MgMnGa4Se8 [P-4], (110) surface, ending in half a plane of Ga2Se4 over MgMnGa2Se4 | r2SCAN+rVV10 | mean surface energy γ: 0.73 J/m^2 | ESS − EV (filled surface states): 0.88 eV | isotropic part of the mean tensile surface stress: 0.4 N/m